Crystal; Symmetry; Theory; Result
ZrCuAuAl; P6₃mc; r2SCAN; "magnitude of CQ(Cu) 3.54 MHz; Cu NQR frequency ν_NQR (highest line) 1.77 MHz; main component Vzz of the EFG tensor at Al 2.12 ×10²¹ V/m²; aluminum electric field gradient (EFG) asymmetry parameter 0.00; magnitude of CQ(Al) 7.50 MHz; Al NQR frequency ν_NQR (highest line) 2.25 MHz"
Pd5GaAl2; Pbam; r2SCAN; "magnitude of CQ(Al) 4.13 MHz; Al NQR frequency ν_NQR (highest line) 1.24 MHz"
ThCoBN; P4/nmm; r2SCAN; "magnitude of CQ(Co) 3.53 MHz; Co NQR frequency ν_NQR (highest line) 0.755 MHz; main component Vzz of the EFG tensor at B -0.42 ×10²¹ V/m²; boron electric field gradient (EFG) asymmetry parameter 0.00; magnitude of CQ(B) 0.408 MHz; B NQR frequency ν_NQR (highest line) 0.204 MHz"
CaMg₂Sn₂; I4/mmm; r2SCAN; "magnitude of CQ(Mg) 1.02 MHz; Mg NQR frequency ν_NQR (highest line) 0.305 MHz; main component Vzz of the EFG tensor at Sn 14.0 ×10²¹ V/m²; tin electric field gradient (EFG) asymmetry parameter 0.00"